Computed values

## thortveitite (Sc2Si2O7) (C2/m, no. 12), biaxially strained by -2.4% in the (001) plane
GGA-PBEsol results
static dielectric constant: 11

## TiGeO4 (I-4m2, no. 119), lattice parameters set to TiSnO4 values
r²SCAN results
remark: doubtful: two programs disagree under PBEsol
static dielectric constant: 36

## CdZn7S7Se (P3m1, no. 156)
GGA-PBEsol results
remark: doubtful
static dielectric constant: 9

## K4H2ClBr (P2/m, no. 10), under 6 GPa
r2SCAN+D3(BJ) results
static dielectric constant: 4